Simulation summary

r2SCAN+rVV10 run on kalicinite (KHCO3) finished: highest phonon frequency ω_max = 3003 cm^-1, zone-center wavenumber ν_LO of the highest longitudinal mode = 3003 cm^-1, mean phonon frequency = 716 cm^-1, Debye temperature from the first moment of the phonon density of states = 1374 K, widest phononic band gap = 1016 cm^-1, phonon zero-point energy E_ZP = 133.2 meV per atom
r²SCAN run on tetragonal MgZr4N5 (I4/m) finished: highest phonon frequency ω_max = 562 cm^-1, mean phonon frequency = 353 cm^-1, Debye temperature from the first moment of the phonon density of states = 677 K, widest phononic band gap = 44 cm^-1, phonon zero-point energy E_ZP = 65.6 meV per atom, specific heat c_v at 298 K = 0.421 kJ/(kg K)
r²SCAN run on orthorhombic BiIn2IrO8 (Cmmm) finished: highest phonon frequency ω_max = 754 cm^-1, mean phonon frequency = 349 cm^-1, Debye temperature from the first moment of the phonon density of states = 670 K, widest phononic band gap = 52 cm^-1, phonon zero-point energy E_ZP = 65.0 meV per atom, specific heat c_v at 298 K = 0.303 kJ/(kg K)
r2SCAN+rVV10 run on K2HI (Pnma) finished: highest phonon frequency ω_max = 743 cm^-1, zone-center wavenumber ν_LO of the highest longitudinal mode = 743 cm^-1, mean phonon frequency = 220 cm^-1, Debye temperature from the first moment of the phonon density of states = 422 K, widest phononic band gap = 396 cm^-1, phonon zero-point energy E_ZP = 40.9 meV per atom
r2SCAN+rVV10 run on ZnTe (P63mc) finished: highest phonon frequency ω_max = 208 cm^-1, zone-center wavenumber ν_LO of the highest longitudinal mode = 208 cm^-1, mean phonon frequency = 129 cm^-1, Debye temperature from the first moment of the phonon density of states = 247 K, widest phononic band gap = 18 cm^-1, phonon zero-point energy E_ZP = 23.9 meV per atom [expt.: ZnTe (cubic, F-43m): Debye temperature 225 K (single crystal); ZnTe (phase not stated): zone-centre LO phonon 210 cm⁻¹ (77 K)]
r²SCAN run on Ba3Ru2TaO9 (P63/mmc) (remark: has imaginary modes; may be too low, without LO-TO splitting) finished: highest phonon frequency ω_max = 799 cm^-1
r²SCAN run on A15 Ta3Sn finished: highest phonon frequency ω_max = 202 cm^-1, mean phonon frequency = 127 cm^-1, Debye temperature from the first moment of the phonon density of states = 243 K, widest phononic band gap = 0 cm^-1, phonon zero-point energy E_ZP = 23.5 meV per atom, specific heat c_v at 298 K = 0.146 kJ/(kg K)
r²SCAN run on tetragonal Pt5ZnP (P4/mmm) finished: highest phonon frequency ω_max = 336 cm^-1, mean phonon frequency = 143 cm^-1, Debye temperature from the first moment of the phonon density of states = 274 K, widest phononic band gap = 59 cm^-1, phonon zero-point energy E_ZP = 26.6 meV per atom, specific heat c_v at 298 K = 0.155 kJ/(kg K)
r²SCAN run on chalcopyrite MgSiP2 (I-42d) finished: highest phonon frequency ω_max = 521 cm^-1, zone-center wavenumber ν_LO of the highest longitudinal mode = 521 cm^-1, mean phonon frequency = 296 cm^-1, Debye temperature from the first moment of the phonon density of states = 568 K, widest phononic band gap = 50 cm^-1, phonon zero-point energy E_ZP = 55.1 meV per atom
r2SCAN+U run on Li2BaMnV2O8 (P-3) finished: highest phonon frequency ω_max = 932 cm^-1, zone-center wavenumber ν_LO of the highest longitudinal mode = 924 cm^-1, mean phonon frequency = 378 cm^-1, Debye temperature from the first moment of the phonon density of states = 726 K, widest phononic band gap = 278 cm^-1, phonon zero-point energy E_ZP = 70.4 meV per atom
r2SCAN+rVV10 run on trigonal Na3ScBr6 (P-31c) finished: highest phonon frequency ω_max = 292 cm^-1, mean phonon frequency = 123 cm^-1, Debye temperature from the first moment of the phonon density of states = 235 K, widest phononic band gap = 41 cm^-1, phonon zero-point energy E_ZP = 22.8 meV per atom, specific heat c_v at 298 K = 0.405 kJ/(kg K)
r²SCAN run on ZrPtGe (F-43m) finished: highest phonon frequency ω_max = 248 cm^-1, zone-center wavenumber ν_LO of the highest longitudinal mode = 225 cm^-1, mean phonon frequency = 164 cm^-1, Debye temperature from the first moment of the phonon density of states = 314 K, widest phononic band gap = 20 cm^-1, phonon zero-point energy E_ZP = 30.4 meV per atom
r²SCAN run on 27R-SiC finished: highest phonon frequency ω_max = 978 cm^-1, zone-center wavenumber ν_LO of the highest longitudinal mode = 978 cm^-1, mean phonon frequency = 602 cm^-1, Debye temperature from the first moment of the phonon density of states = 1155 K, widest phononic band gap = 109 cm^-1, phonon zero-point energy E_ZP = 112.0 meV per atom [expt.: SiC (3C, F-43m): Debye temperature 1200 K (quoted as acoustic-phonon Debye temperature, approximate); SiC (cubic, F-43m): zone-centre LO phonon 972.2 cm⁻¹ (298 K, Raman scattering)]
r²SCAN run on MgCN2 (I-42d) finished: highest phonon frequency ω_max = 2250 cm^-1, zone-center wavenumber ν_LO of the highest longitudinal mode = 2250 cm^-1, mean phonon frequency = 593 cm^-1, Debye temperature from the first moment of the phonon density of states = 1139 K, widest phononic band gap = 729 cm^-1, phonon zero-point energy E_ZP = 110.4 meV per atom
r²SCAN run on orthorhombic Mg2Cu (Fddd) finished: highest phonon frequency ω_max = 282 cm^-1, mean phonon frequency = 184 cm^-1, Debye temperature from the first moment of the phonon density of states = 353 K, widest phononic band gap = 0 cm^-1, phonon zero-point energy E_ZP = 34.2 meV per atom, specific heat c_v at 298 K = 0.621 kJ/(kg K)
r²SCAN run on huntite-type YAl3(BO3)4 finished: highest phonon frequency ω_max = 1467 cm^-1, zone-center wavenumber ν_LO of the highest longitudinal mode = 1467 cm^-1, mean phonon frequency = 587 cm^-1, Debye temperature from the first moment of the phonon density of states = 1125 K, widest phononic band gap = 198 cm^-1, phonon zero-point energy E_ZP = 109.1 meV per atom [expt.: Debye temperature 820 K (calorimetric, approximate, from specific heat at 1.5-25 K)]